Relaxed structures from a DFT study of Si on C's site near the interface of Al2O3 on 4H-SiC(0001)

They can include metastable forms and reference structures, such as a clean host or a free molecule. Learned potentials proposed many of the starting structures, and made any amorphous part.

A periodic cell (Al50C74H4O81Si76, charge -1, net moment 1 μB), relaxed in HSE06:
285
Lattice="11.0974 0 0 -0.4268 11.0892 0 0.2194 0.2714 24.2736" pbc="T T T"
C 8.201 0.756 0.144
C 10.344 3.061 0.21
C 7.34 3.678 0.238
C 4.342 4.305 0.181
C 6.618 6.585 0.207
C 0.374 8.201 0.19
C 5.622 9.563 0.211
C 2.622 10.311 0.21
C 0.035 0.093 0.288
C 5.203 1.415 0.29
C 2.237 2.29 0.302
C 8.664 8.887 0.277
C 1.307 5.17 0.381
C 9.516 5.931 0.448
Si 6.532 0.219 0.81
Si 3.48 0.948 0.847
Si 8.639 2.467 0.794
Si 5.646 3.146 0.842
Si 4.972 5.961 0.789
Si 6.92 8.342 0.817
Si 0.902 9.886 0.826
Si 0.48 1.818 0.862
Si 7.807 5.371 0.907
Si 1.511 6.967 0.927
Si 9.013 10.648 0.893
Si 2.674 3.984 0.985
Si 9.883 7.675 0.993
Si 3.958 9.359 0.996
Si 10.723 4.674 1.072
C 6.484 0.245 2.735
C 8.625 2.475 2.736
C 4.782 6.156 2.712
C 6.923 8.383 2.733
C 3.48 0.998 2.755
C 0.511 1.772 2.771
C 5.626 3.203 2.752
C 2.637 3.976 2.834
C 7.76 5.417 2.799
C 1.75 6.932 2.797
C 3.919 9.142 2.825
C 0.905 9.892 2.752
C 9.023 10.622 2.788
C 10.739 4.699 2.902
C 9.893 7.664 2.854
Si 1.772 0.518 3.389
Si 9.892 1.259 3.396
Si 6.918 1.974 3.37
Si 3.926 2.721 3.403
Si 9.019 4.182 3.444
Si 6.051 4.926 3.401
Si 3.069 5.708 3.395
Si 8.177 7.153 3.418
Si 5.215 7.887 3.37
Si 2.184 8.667 3.407
Si 10.309 9.404 3.42
Si 7.326 10.113 3.393
Si 4.353 10.883 3.414
Si 0.932 3.466 3.461
Si 0.06 6.435 3.482
C 1.775 0.519 5.292
C 9.888 1.264 5.299
C 6.902 1.988 5.279
C 3.916 2.733 5.298
C 0.93 3.474 5.337
C 9.025 4.205 5.329
C 6.04 4.95 5.294
C 3.061 5.707 5.295
C 8.173 7.169 5.309
C 5.193 7.903 5.277
C 2.197 8.654 5.301
C 10.312 9.401 5.31
C 7.32 10.12 5.291
C 4.338 10.874 5.3
C 0.068 6.435 5.351
Si 6.473 0.267 5.916
Si 3.479 1.013 5.919
Si 0.498 1.746 5.933
Si 8.598 2.483 5.932
Si 5.627 3.225 5.915
Si 2.639 3.974 5.927
Si 7.746 5.445 5.931
Si 4.767 6.189 5.924
Si 1.78 6.931 5.941
Si 9.879 7.677 5.936
Si 6.892 8.401 5.926
Si 3.912 9.142 5.915
Si 0.921 9.887 5.928
Si 9.026 10.628 5.92
Si 10.736 4.703 5.951
C 6.459 0.27 7.799
C 3.478 1.02 7.802
C 0.496 1.75 7.818
C 8.587 2.492 7.819
C 5.626 3.241 7.803
C 2.634 3.978 7.814
C 10.733 4.71 7.831
C 7.751 5.46 7.81
C 4.764 6.197 7.813
C 1.777 6.926 7.825
C 9.879 7.683 7.81
C 6.886 8.409 7.811
C 3.904 9.15 7.811
C 0.924 9.881 7.813
C 9.021 10.634 7.804
Si 8.154 0.763 8.44
Si 5.19 1.515 8.421
Si 2.207 2.253 8.443
Si 10.298 2.976 8.439
Si 4.343 4.47 8.437
Si 9.454 5.964 8.448
Si 8.591 8.909 8.443
Si 2.625 10.39 8.447
Si 10.737 11.108 8.435
Si 7.326 3.752 8.459
Si 1.347 5.201 8.458
Si 6.474 6.684 8.457
Si 3.481 7.427 8.453
Si 0.489 8.154 8.452
Si 5.609 9.638 8.458
C 8.126 0.763 10.329
C 5.187 1.536 10.289
C 2.209 2.266 10.349
C 10.28 2.969 10.318
C 4.339 4.471 10.328
C 9.467 5.989 10.316
C 6.477 6.686 10.339
C 3.468 7.429 10.35
C 0.494 8.146 10.345
C 8.583 8.923 10.317
C 2.621 10.409 10.348
C 10.737 11.099 10.316
C 7.332 3.783 10.373
C 1.339 5.19 10.361
C 5.595 9.637 10.36
Si 0.486 1.745 10.898
Si 8.56 2.484 10.899
Si 5.629 3.25 10.922
Si 2.636 3.99 10.944
Si 10.697 4.713 10.94
Si 4.774 6.202 10.939
Si 0.919 9.867 10.948
Si 9.005 10.643 10.911
Si 6.41 0.279 10.975
Si 3.5 1.052 10.953
Si 7.799 5.531 11.039
Si 1.765 6.906 10.969
Si 9.866 7.713 10.97
Si 6.883 8.407 10.993
Si 3.886 9.154 10.959
H 0.514 1.704 12.372
H 4.743 6.174 12.429
O 10.575 4.67 12.519
O 9.07 10.737 12.541
O 6.176 0.337 12.597
O 3.637 1.153 12.623
O 8.426 2.412 12.552
O 5.606 3.186 12.59
O 2.783 4.022 12.618
O 1.853 6.867 12.63
O 9.749 7.904 12.619
O 6.911 8.277 12.588
O 3.759 9.257 12.605
O 0.904 9.679 12.587
O 8.015 5.711 12.665
Al 4.255 10.834 13.483
Al 3.999 2.913 13.561
Al 8.108 7.447 13.576
Al 9.552 1.069 13.742
Al 9.353 4.151 13.673
Al 2.023 8.519 13.678
Al 10.161 9.442 13.712
Al 6.904 2.372 13.752
Al 2.565 5.468 13.922
O 10.317 2.648 14.117
O 10.489 11.145 14.383
O 7.947 1.047 14.603
O 5.115 1.963 14.633
O 7.731 3.799 14.557
O 8.69 8.909 14.625
O 2.717 10.183 14.578
O 3.923 4.421 14.716
O 2.907 7.143 14.713
O 2.019 1.744 14.831
O 0.477 8.771 14.769
Al 1.106 11.11 14.847
O 1.256 4.622 14.921
Al 0.698 2.875 15.032
O 9.75 5.267 15.057
O 5.168 10.462 15.112
O 7.575 6.85 15.244
Al 7.864 5.161 15.717
Al 6.667 11.218 15.798
Al 0.14 5.57 15.949
Al 3.843 9.673 16.075
Al 4.709 1.457 16.267
Al 8.1 8.414 16.25
Al 4.422 4.45 16.411
Al 2.893 7.25 16.476
O 10.975 2.507 16.611
O 1.032 6.934 16.622
Al 0.405 8.665 16.608
O 0.588 10.723 16.582
O 6.209 4.409 16.693
O 2.318 8.959 16.848
O 6.362 1.417 16.876
O 4.54 8.103 16.861
O 7.388 10.07 16.905
O 3.459 11.18 16.983
O 9.705 8.472 17.106
O 4.042 2.846 17.165
O 3.27 5.619 17.225
O 8.777 5.119 17.293
Al 0.227 1.019 17.473
O 0.284 4.817 17.598
Al 6.823 2.985 17.658
Al 9.948 3.674 17.676
O 7.208 7.535 17.786
Al 1.928 10.568 17.826
O 8.493 2.647 17.925
O 1.829 1.214 18.275
Al 1.839 5.34 18.33
O 10.055 0.351 18.441
Al 8.479 6.451 18.391
Al 5.487 7.885 18.391
Al 3.233 2.218 18.626
O 0.57 9.025 18.581
Al 7.21 10.405 18.708
Al 9.927 8.889 18.897
O 5.627 9.641 18.967
O 2.305 3.725 19.11
O 10.416 2.952 19.258
O 6.157 3.462 19.325
Al 9.168 1.587 19.376
O 9.772 7.151 19.366
O 2.52 10.19 19.407
O 7.396 0.92 19.54
O 4.531 1.188 19.541
O 5.4 6.433 19.593
O 8.367 9.43 19.627
O 1.719 6.556 19.651
Al 1.919 8.475 19.745
O 8.089 5.456 19.797
O 3.749 8.24 19.841
Al 4.194 10.313 19.81
Al 0.833 3.227 19.991
Al 6.426 5.083 20.014
Al 5.961 2.016 20.386
O 1.285 1.864 20.908
Al 9.391 6.25 20.911
Al 4.366 7.137 21.037
O 9.683 1.131 21.122
O 10.412 9.709 21.142
O 0.614 4.481 21.154
Al 1.465 6.065 21.428
Al 8.617 9.261 21.44
Al 0.325 0.383 21.531
O 4.374 2.748 21.491
O 1.615 8.587 21.538
O 8.29 7.44 21.637
O 4.392 10.391 21.609
O 3.399 5.686 21.671
Al 2.837 1.708 21.784
O 7.219 2.318 21.798
O 6.45 5.125 21.843
O 10.897 6.843 21.762
O 5.802 7.939 21.827
O 7.286 10.382 21.967
O 1.815 11.166 21.976
O 9.212 4.695 22.053
Al 8.394 0.943 22.356
Al 0 8.512 22.444
Al 7.649 3.922 22.54
Al 6.927 6.8 22.517
Al 5.747 9.631 22.485
Al 2.784 9.802 22.456
Al 3.949 4.176 22.567
Al 10.845 4.299 22.724
O 3.628 8.174 22.723
O 2.615 2.869 23.142
O 11.025 0.532 23.2
O 9.326 9.081 23.173
O 1.221 5.331 23.257
H 5.43 1.711 23.468
H 9.767 6.268 23.633
Si 3.7 7.631 24.237

A periodic cell (Al50C74H4O81Si76, charge -1, net moment 1 μB), relaxed in HSE06:
285
Lattice="11.0974 0 0 -0.4268 11.0892 0 0.2194 0.2714 24.2736" pbc="T T T"
C 8.184 0.805 0.129
C 10.323 3.093 0.242
C 7.324 3.73 0.247
C 4.317 4.378 0.183
C 6.581 6.643 0.183
C 0.362 8.257 0.171
C 5.618 9.664 0.195
C 0.033 0.137 0.308
C 5.188 1.502 0.324
C 8.65 8.931 0.26
C 2.214 2.377 0.35
C 1.261 5.213 0.4
C 9.492 5.979 0.444
C 2.6 10.491 0.57
Si 4.892 6.081 0.724
Si 6.508 0.27 0.808
Si 8.619 2.511 0.801
Si 1.54 7.005 0.841
Si 6.889 8.417 0.783
Si 0.467 1.867 0.895
Si 5.625 3.23 0.859
Si 7.777 5.438 0.898
Si 0.874 9.932 0.859
Si 8.994 10.693 0.88
Si 3.483 1.105 0.962
Si 2.648 4.071 1.005
Si 9.876 7.727 0.98
Si 3.976 9.359 1.026
Si 10.699 4.722 1.081
C 6.475 0.31 2.743
C 8.611 2.528 2.742
C 4.759 6.231 2.688
C 6.912 8.441 2.72
C 3.48 1.095 2.841
C 0.501 1.825 2.794
C 5.613 3.274 2.767
C 7.745 5.478 2.793
C 1.752 6.996 2.758
C 9.885 7.721 2.845
C 0.892 9.941 2.784
C 9.015 10.676 2.78
C 2.628 4.043 2.853
C 10.725 4.755 2.909
C 3.923 9.222 2.877
Si 1.765 0.574 3.414
Si 9.878 1.312 3.402
Si 6.904 2.035 3.377
Si 3.921 2.808 3.446
Si 9.004 4.241 3.442
Si 6.032 5.002 3.388
Si 3.058 5.782 3.389
Si 8.166 7.213 3.407
Si 5.203 7.951 3.373
Si 2.188 8.718 3.406
Si 10.296 9.454 3.427
Si 7.313 10.169 3.387
Si 4.351 10.945 3.441
Si 0.922 3.527 3.47
Si 0.065 6.497 3.461
C 1.768 0.57 5.311
C 9.878 1.314 5.306
C 6.892 2.043 5.289
C 3.91 2.8 5.331
C 0.923 3.526 5.346
C 9.014 4.257 5.33
C 6.03 5.01 5.293
C 3.054 5.765 5.298
C 0.067 6.489 5.341
C 8.167 7.222 5.307
C 5.191 7.953 5.287
C 2.192 8.704 5.309
C 10.301 9.451 5.318
C 7.312 10.172 5.293
C 4.335 10.934 5.327
Si 6.469 0.319 5.926
Si 3.475 1.069 5.932
Si 0.49 1.796 5.937
Si 8.588 2.534 5.934
Si 5.623 3.285 5.925
Si 2.631 4.036 5.937
Si 10.729 4.758 5.945
Si 7.736 5.499 5.929
Si 4.76 6.243 5.928
Si 1.775 6.984 5.943
Si 9.874 7.724 5.932
Si 6.887 8.452 5.928
Si 3.909 9.194 5.919
Si 0.915 9.933 5.931
Si 9.017 10.676 5.924
C 6.459 0.315 7.813
C 3.474 1.065 7.815
C 0.491 1.793 7.821
C 8.582 2.536 7.825
C 5.623 3.288 7.815
C 2.628 4.027 7.826
C 10.728 4.755 7.829
C 7.744 5.504 7.815
C 4.758 6.241 7.822
C 1.773 6.97 7.833
C 9.875 7.723 7.812
C 6.882 8.455 7.82
C 3.903 9.194 7.821
C 0.92 9.923 7.818
C 9.018 10.677 7.812
Si 8.153 0.805 8.445
Si 5.188 1.559 8.426
Si 2.201 2.297 8.441
Si 10.295 3.02 8.434
Si 4.34 4.514 8.446
Si 9.449 6.004 8.448
Si 8.589 8.949 8.445
Si 2.622 10.429 8.449
Si 10.735 11.15 8.436
Si 7.322 3.795 8.464
Si 1.339 5.244 8.462
Si 6.469 6.728 8.461
Si 3.478 7.473 8.46
Si 0.485 8.198 8.452
Si 5.607 9.683 8.47
C 8.132 0.796 10.341
C 5.184 1.569 10.297
C 2.204 2.299 10.345
C 10.282 3.002 10.31
C 4.338 4.506 10.343
C 9.464 6.017 10.321
C 6.473 6.724 10.345
C 0.492 8.183 10.346
C 8.584 8.953 10.322
C 10.739 11.134 10.321
C 7.329 3.813 10.385
C 1.332 5.223 10.369
C 3.468 7.47 10.361
C 5.597 9.68 10.387
C 2.619 10.439 10.35
Si 3.49 1.079 10.937
Si 0.485 1.78 10.896
Si 8.571 2.517 10.891
Si 5.625 3.278 10.935
Si 2.631 4.018 10.938
Si 10.69 4.737 10.946
Si 4.771 6.24 10.948
Si 9.013 10.668 10.912
Si 6.416 0.324 10.985
Si 7.791 5.562 11.039
Si 1.762 6.94 10.961
Si 9.868 7.737 10.961
Si 6.887 8.439 11.008
Si 3.886 9.197 10.978
Si 0.921 9.901 10.955
H 0.513 1.74 12.371
H 4.741 6.21 12.44
O 10.552 4.642 12.525
O 9.098 10.732 12.548
O 6.209 0.432 12.626
O 3.607 1.167 12.605
O 8.461 2.437 12.551
O 5.603 3.168 12.612
O 2.778 4.016 12.616
O 1.847 6.893 12.619
O 9.767 7.9 12.612
O 6.93 8.306 12.604
O 3.759 9.315 12.632
O 0.92 9.71 12.601
O 7.986 5.733 12.664
Al 3.993 2.863 13.544
Al 4.263 10.931 13.547
Al 8.11 7.418 13.57
Al 6.924 2.282 13.685
Al 9.351 4.051 13.666
Al 2.076 8.501 13.651
Al 10.176 9.411 13.697
Al 9.58 1.01 13.777
Al 2.567 5.401 13.92
O 10.333 2.584 14.155
O 7.715 3.73 14.549
O 10.471 11.08 14.452
O 7.964 1.001 14.598
O 5.008 1.773 14.601
O 8.733 8.852 14.632
O 3.928 4.339 14.71
O 2.905 7.063 14.697
O 2.763 10.149 14.657
O 0.538 8.785 14.759
O 2.01 1.621 14.883
O 1.264 4.531 14.923
Al 1.099 10.985 14.875
O 9.74 5.184 15.047
Al 0.717 2.774 15.068
O 7.607 6.8 15.246
O 5.187 10.424 15.168
Al 7.888 5.1 15.699
Al 6.703 11.171 15.806
Al 0.13 5.488 15.918
Al 3.881 9.559 16.099
Al 4.689 1.302 16.273
Al 8.15 8.362 16.251
Al 4.417 4.34 16.399
Al 2.897 7.131 16.456
O 1.006 6.87 16.573
Al 0.424 8.605 16.578
O 0.64 10.603 16.631
O 11.013 2.381 16.658
O 6.189 4.303 16.703
O 4.577 7.947 16.733
O 6.351 1.356 16.858
O 2.363 8.831 16.923
O 7.475 10.033 16.882
O 3.974 2.727 17.096
O 9.759 8.45 17.131
O 3.235 5.492 17.217
O 3.553 11.006 17.174
O 8.776 5.038 17.297
Al 0.27 0.892 17.506
O 0.265 4.721 17.555
Al 6.835 2.894 17.654
Al 9.959 3.573 17.689
O 7.266 7.494 17.762
O 8.513 2.531 17.901
Al 1.93 10.382 17.965
Al 1.81 5.167 18.311
Al 5.475 7.753 18.284
O 1.856 1.033 18.364
Al 8.557 6.424 18.374
O 10.13 0.212 18.523
Al 3.188 2.155 18.572
O 0.656 9.006 18.623
Al 7.231 10.271 18.679
O 5.617 9.531 18.767
Al 9.969 8.921 18.936
O 2.244 3.58 19.119
O 10.421 2.824 19.28
O 6.235 3.378 19.335
O 4.548 1.283 19.428
Al 9.123 1.471 19.352
O 5.545 6.244 19.433
O 9.811 7.165 19.381
O 7.384 0.78 19.484
O 3.734 7.817 19.516
Al 4.389 10.581 19.473
O 1.609 6.351 19.615
Al 1.963 8.16 19.6
O 2.701 10.027 19.587
O 8.369 9.36 19.658
O 8.224 5.391 19.781
Al 6.583 4.975 19.984
Al 0.817 3.065 20.079
Al 5.855 2.05 20.48
Al 4.471 6.863 20.76
Al 9.41 6.237 20.927
O 1.277 1.646 20.966
O 9.545 1.075 21.148
O 10.446 9.684 21.125
O 0.644 4.352 21.209
O 4.633 10.434 21.221
Al 1.458 5.992 21.445
O 1.692 8.389 21.38
Al 11.162 0.371 21.529
O 4.343 2.722 21.505
Al 8.572 9.201 21.475
O 3.41 5.649 21.606
Al 2.925 9.739 21.588
O 8.271 7.395 21.653
O 5.705 7.772 21.704
O 7.149 2.285 21.81
O 6.483 5.069 21.797
O 10.907 6.812 21.773
Al 2.821 1.669 21.923
O 7.219 10.273 21.99
O 9.224 4.661 22.066
O 2.249 11.121 22.287
Al 8.222 0.862 22.371
Al 0.065 8.499 22.438
Al 5.575 9.525 22.448
Al 6.879 6.761 22.503
Al 7.661 3.893 22.565
Al 3.929 4.177 22.598
O 3.796 8.695 22.744
Al 10.844 4.287 22.77
O 11.218 0.559 23.194
O 2.598 2.912 23.173
O 9.335 9.128 23.153
O 1.231 5.329 23.255
H 5.367 1.78 23.504
H 9.752 6.303 23.63
Si 3.664 7.836 24.158

A periodic cell (Al50C74H4O81Si76, charge -2), relaxed in HSE06:
285
Lattice="11.0974 0 0 -0.4268 11.0892 0 0.2194 0.2714 24.2736" pbc="T T T"
C 8.21 0.764 0.141
C 10.331 3.043 0.205
C 7.334 3.679 0.241
C 4.335 4.294 0.183
C 6.605 6.588 0.204
C 0.375 8.184 0.183
C 5.657 9.607 0.207
C 2.632 10.331 0.198
C 0.042 0.079 0.284
C 5.208 1.418 0.293
C 2.236 2.285 0.309
C 8.666 8.882 0.274
C 1.266 5.13 0.394
C 9.505 5.923 0.448
Si 6.54 0.221 0.8
Si 3.481 0.938 0.836
Si 8.635 2.465 0.789
Si 5.636 3.145 0.84
Si 4.937 5.968 0.765
Si 6.912 8.355 0.801
Si 0.922 9.871 0.807
Si 0.479 1.809 0.855
Si 7.794 5.377 0.902
Si 1.538 6.918 0.873
Si 9.016 10.645 0.885
Si 2.66 3.979 0.981
Si 9.891 7.669 0.983
Si 3.974 9.299 0.957
Si 10.707 4.654 1.068
C 6.488 0.252 2.734
C 8.623 2.476 2.736
C 4.777 6.157 2.707
C 6.921 8.385 2.727
C 0.91 9.887 2.741
C 3.482 0.999 2.752
C 0.509 1.769 2.768
C 5.624 3.205 2.753
C 2.635 3.974 2.834
C 7.755 5.418 2.798
C 1.753 6.926 2.778
C 9.893 7.662 2.848
C 3.927 9.158 2.826
C 9.025 10.621 2.783
C 10.732 4.694 2.901
Si 1.776 0.514 3.376
Si 9.89 1.259 3.388
Si 6.916 1.975 3.364
Si 3.923 2.719 3.395
Si 9.015 4.184 3.439
Si 6.044 4.931 3.39
Si 3.066 5.711 3.382
Si 8.175 7.156 3.407
Si 5.206 7.894 3.354
Si 2.197 8.662 3.381
Si 10.314 9.401 3.405
Si 7.324 10.114 3.382
Si 4.354 10.879 3.402
Si 0.93 3.465 3.452
Si 0.067 6.435 3.463
C 1.774 0.519 5.286
C 9.887 1.265 5.296
C 6.901 1.99 5.278
C 3.915 2.735 5.296
C 0.928 3.473 5.333
C 9.022 4.206 5.327
C 6.038 4.952 5.291
C 3.06 5.707 5.29
C 0.068 6.435 5.34
C 8.172 7.17 5.304
C 5.193 7.904 5.272
C 2.197 8.653 5.29
C 10.312 9.401 5.302
C 7.319 10.121 5.287
C 4.339 10.88 5.298
Si 6.471 0.269 5.908
Si 3.48 1.013 5.91
Si 0.498 1.745 5.923
Si 8.596 2.484 5.924
Si 5.625 3.227 5.907
Si 2.638 3.976 5.917
Si 10.735 4.705 5.94
Si 7.743 5.447 5.922
Si 4.766 6.191 5.913
Si 1.78 6.932 5.928
Si 9.88 7.676 5.923
Si 6.89 8.402 5.915
Si 3.911 9.145 5.901
Si 0.923 9.885 5.915
Si 9.025 10.627 5.909
C 6.458 0.271 7.795
C 3.476 1.022 7.798
C 0.495 1.751 7.813
C 8.586 2.493 7.816
C 5.624 3.243 7.799
C 2.632 3.979 7.81
C 10.732 4.711 7.825
C 7.749 5.461 7.806
C 4.762 6.198 7.808
C 1.775 6.927 7.818
C 9.878 7.684 7.803
C 6.885 8.41 7.806
C 3.903 9.151 7.804
C 0.923 9.881 7.806
C 9.02 10.634 7.799
Si 8.152 0.764 8.432
Si 5.188 1.516 8.414
Si 2.206 2.254 8.435
Si 10.297 2.978 8.431
Si 4.341 4.471 8.429
Si 1.345 5.202 8.449
Si 9.453 5.966 8.44
Si 6.472 6.685 8.449
Si 3.479 7.429 8.444
Si 0.488 8.155 8.443
Si 8.59 8.91 8.434
Si 5.607 9.639 8.45
Si 2.624 10.391 8.438
Si 10.736 11.109 8.426
Si 7.325 3.753 8.451
C 8.124 0.764 10.324
C 5.185 1.537 10.284
C 2.207 2.267 10.345
C 10.278 2.97 10.313
C 4.337 4.472 10.323
C 9.465 5.991 10.311
C 6.475 6.687 10.335
C 3.466 7.43 10.344
C 0.492 8.147 10.34
C 8.581 8.924 10.312
C 2.62 10.411 10.342
C 10.735 11.1 10.31
C 7.33 3.784 10.369
C 1.337 5.192 10.356
C 5.593 9.638 10.355
Si 3.498 1.054 10.947
Si 0.483 1.746 10.891
Si 8.558 2.484 10.893
Si 5.627 3.251 10.916
Si 2.634 3.991 10.938
Si 10.694 4.714 10.933
Si 4.771 6.204 10.932
Si 0.918 9.868 10.941
Si 9.003 10.644 10.905
Si 6.408 0.28 10.969
Si 7.797 5.533 11.033
Si 1.763 6.908 10.963
Si 9.864 7.715 10.965
Si 6.881 8.408 10.988
Si 3.884 9.156 10.952
H 0.509 1.704 12.366
H 4.739 6.175 12.423
O 8.422 2.411 12.547
O 10.572 4.672 12.513
O 9.066 10.738 12.536
O 6.173 0.336 12.593
O 3.635 1.155 12.617
O 5.603 3.188 12.586
O 2.781 4.024 12.614
O 1.85 6.871 12.625
O 9.746 7.907 12.615
O 6.912 8.277 12.584
O 3.757 9.258 12.6
O 0.903 9.682 12.58
O 8.015 5.712 12.661
Al 4.252 10.834 13.48
Al 3.995 2.913 13.556
Al 8.105 7.448 13.577
Al 9.546 1.073 13.735
Al 6.901 2.375 13.75
Al 9.349 4.159 13.669
Al 2.021 8.524 13.674
Al 10.154 9.446 13.709
Al 2.563 5.47 13.92
O 10.311 2.652 14.112
O 10.482 11.15 14.377
O 7.943 1.05 14.599
O 5.11 1.963 14.629
O 7.727 3.803 14.552
O 8.688 8.906 14.627
O 2.716 10.187 14.57
O 3.92 4.422 14.714
O 2.904 7.145 14.708
O 2.013 1.745 14.821
O 0.474 8.787 14.765
Al 1.1 11.108 14.845
O 1.252 4.624 14.916
Al 0.693 2.876 15.027
O 9.748 5.27 15.053
O 5.168 10.46 15.108
O 7.569 6.849 15.242
Al 7.858 5.162 15.721
Al 6.664 11.222 15.799
Al 0.137 5.571 15.948
Al 3.843 9.674 16.076
Al 4.705 1.463 16.266
Al 8.093 8.417 16.261
Al 4.418 4.454 16.411
Al 2.885 7.254 16.474
O 10.974 2.512 16.606
O 1.023 6.942 16.606
Al 0.396 8.671 16.608
O 0.582 10.73 16.579
O 6.206 4.407 16.691
O 2.311 8.964 16.833
O 6.359 1.424 16.87
O 4.53 8.104 16.866
O 7.389 10.076 16.901
O 3.453 11.184 16.973
O 9.702 8.48 17.111
O 4.034 2.849 17.161
O 3.261 5.62 17.219
O 8.779 5.131 17.29
Al 0.225 1.026 17.476
O 0.287 4.822 17.594
Al 6.818 2.986 17.671
Al 9.947 3.682 17.677
O 7.194 7.54 17.789
Al 1.924 10.566 17.824
O 8.492 2.658 17.922
O 1.829 1.214 18.274
Al 1.841 5.338 18.341
O 10.051 0.356 18.434
Al 8.467 6.459 18.397
Al 5.454 7.888 18.425
Al 3.231 2.219 18.629
O 0.577 9.029 18.576
Al 7.212 10.406 18.71
Al 9.935 8.889 18.915
O 5.622 9.657 18.955
O 2.303 3.723 19.108
O 10.424 2.945 19.246
O 6.152 3.468 19.329
Al 9.166 1.588 19.379
O 9.773 7.147 19.363
O 2.535 10.184 19.394
O 7.397 0.927 19.528
O 4.534 1.198 19.525
O 5.397 6.433 19.605
O 1.719 6.557 19.65
O 8.366 9.426 19.623
Al 1.932 8.471 19.748
O 8.088 5.452 19.794
O 3.766 8.23 19.823
Al 4.203 10.339 19.809
Al 0.834 3.225 19.996
Al 6.422 5.091 20.028
Al 5.949 2.028 20.403
O 1.29 1.865 20.909
Al 9.399 6.242 20.914
O 9.689 1.134 21.116
O 0.602 4.486 21.14
Al 4.353 7.171 21.089
O 10.414 9.699 21.122
Al 1.469 6.063 21.443
Al 8.616 9.257 21.443
Al 0.333 0.374 21.526
O 4.374 2.745 21.488
O 1.624 8.578 21.534
O 8.303 7.434 21.637
O 4.41 10.421 21.596
O 3.394 5.683 21.669
Al 2.839 1.697 21.796
O 7.222 2.322 21.793
O 6.456 5.13 21.849
O 10.901 6.843 21.758
O 5.837 7.961 21.802
O 1.82 11.15 21.941
O 9.214 4.687 22.048
O 7.294 10.392 21.952
Al 8.402 0.944 22.359
Al 0.008 8.508 22.448
Al 7.648 3.924 22.548
Al 6.931 6.811 22.521
Al 5.752 9.644 22.495
Al 2.802 9.806 22.47
Al 3.939 4.176 22.578
Al 10.844 4.286 22.724
O 3.669 8.19 22.688
O 2.615 2.858 23.142
O 11.04 0.525 23.191
O 1.212 5.303 23.25
O 9.331 9.088 23.166
H 5.435 1.714 23.471
H 9.761 6.257 23.633
Si 3.699 7.67 24.253
